Computed values

a-InGaZnO<sub>4</sub> with OH coverage of 6.9 nm⁻², surface O atom (bonded to 2 Zn, and to Hf of the adsorbate; accepting an H bond from O; 1.7 Å below the adsorbate-free surface's top heavy atom) beside the adsorbed product of the step O-H* + O-Hf(NMe2)3* → (O)2Hf(NMe2)2* + HNMe2 (earlier: Hf(NMe2)4 binds at O-H and loses NMe2 as HNMe2), areal coverage of 0.86 per square nanometer; r2SCAN+rVV10 (remark: one small patch, and a learned potential made the glass; the surface is metastable, as it has a lower form; the product may have lower forms); shortest O–Zn bond: 1.97 angstrom; longest O–Zn bond: 2.00 angstrom; d(O–Hf_ads): 2.03 angstrom; H···A contact length of the accepted hydrogen bond (D = O): 2.06 angstrom